Calculated properties

Calculations on tetragonal ordered EuSe₀.₅S₀.₅ (P4/mmm, no. 123) with PW91 (remark: doubtful: it includes the strain energy of another functional's geometry) yield a ΔE_mix vs. Fm-3m EuS and Fm-3m EuSe of 17.68 meV per atom.